First-principles data

Formula	System	Method	Remark	Result
Ge at the [1-210](10-13) STGB in hcp Ru (tilt axis [1-210], boundary plane (10-13))	one solute atom per 0.67 nm²	PBEsol	the same calculation in r2SCAN missed its lab check	segregation energy from a substitutional site in bulk Ru (negative if bound) (most stable site) -0.79 eV
silicon vacancy close to the Si(001)/Al2O3 interface	3.0 Å into the Si from interface 2, the lower (001) face of Si against Al2O3, at a site bonded to 4 Si	HSE06	one site in one model; a nearby site is lower; a lower state of another sort isn't counted; a broken-symmetry spin state; this method missed its lab check	vertical level above valence band of Si (charge +1 to 0) 0.22 eV; relaxation energy after the vertical transition (charge +1 to 0) 0.20 eV; vertical level above valence band of Si (charge 0 to +1) -0.14 eV; relaxation energy after the vertical transition (charge 0 to +1) 0.16 eV; mass-weighted displacement ΔQ between the charge states (+1/0) 2.3 amu^½ Å
cubic boron nitride	interstitial Br diffusion, path: the lowest for long-range travel, charge +1	HSE06	not checked against measurements	migration barrier 5.84 eV; migration volume (positive if pressure raises the barrier) 0.6 Å³; slope of the migration barrier with tensile biaxial strain in the (001) plane (minimum over orientations) -180 meV/%; slope of the migration barrier with tensile biaxial strain in the (001) plane (maximum over orientations) 63 meV/%; slope of the migration barrier with tensile strain under uniaxial stress along [110] (minimum over orientations) -163 meV/%; slope of the migration barrier with tensile strain under uniaxial stress along [110] (maximum over orientations) 202 meV/%
reaction HfF4(g) → HfF4(s)	-	optB88-vdW//rev-vdW-DF2	this method missed its lab check, putting depositions too far uphill	electronic reaction energy -2.29 eV; reaction free energy with each gas at 1 bar (200 °C) -1.21 eV; reaction free energy with each gas at 1 bar (300 °C) -1.00 eV; reaction free energy with each gas at 1 bar (400 °C) -0.80 eV
H out-diffusion at the Al-terminated γ-TiAl(110) surface	indices of the four-atom cell, the most weakly bound atom of an adsorbed layer of 10.2 H atoms/nm² (7 per cell), with the others left on the surface, from its most stable site up to 2.15 Å deep to that on the surface	rev-vdW-DF2	not checked against measurements; rough, as the saddle is mainly a motion of other atoms	zero-point correction to the barrier 0.03 eV; rate prefactor (300 °C) 5.7e+12 s⁻¹
gallium zinc oxide (amorphous, 5 Ga per 1 Zn)	O atom (bonded to 3 Ga at 1.83 to 1.93 Å) (the higher in coupling of 2 such), defect-free, quenched sample 8	HSE06 on r2SCAN geometries	such values missed their lab check; a learned potential made the glass	quadrupole coupling C_Q of ¹⁷O 5.76 MHz
unpassivated (110) face of rutile-structured TiO2	ordered monolayer of the sulfonic acid C4H10O3S (R-SO3H → RSO3* + H*, R = butyl, H* on a surface anion), 5.23 molecules per nm², 2 per cell	rev-vdW-DF2	sensitive to the slab's thickness; not every molecule is bonded to the surface; protons moved, so the layer isn't quite the equation's product	number of gauche bonds in the tails 0 per cell; mean number of bonds to the surface 1 per molecule; mean bond length from the molecule's O to the surface's Ti 2.10 Å
slab model of the monoclinic HfO2 (-111) surface (P21/c, free-standing, 6 cation layers)	bare, doped with 1 Be for Hf and 1 O vacancy per 44 Å² cell, dopants in the middle layers	r2SCAN+rVV10	not checked against measurements	mean change on doping in the bond vectors of cation layer 1 (counted from the surface, mean of both faces) 0.02 Å; mean change on doping in the bond vectors of cation layer 2 (counted from the surface, mean of both faces) 0.06 Å; mean change on doping in the bond vectors of cation layer 3 (counted from the surface, mean of both faces) 0.32 Å